Calculated properties

Crystal  Space group  Method  Theoretical band gap E_g [eV]
Al2ZnGeN4  Pc  HSE06  4.28